We ran DFT (PBEsol) on nickel trifluoride (space group Pm-3m) and found that its density of states within about 0.2 eV of the Fermi level is 1.086 states/eV per atom, its mean Fermi velocity is 2.043 10⁵ m/s, its spin polarisation near the Fermi level is -68.40 % and its largest spin moment on one atom is 0.410 μB.
When CoInSi (space group P21/m) is calculated with r2SCAN meta-GGA, the formation energy is -0.13 eV per atom.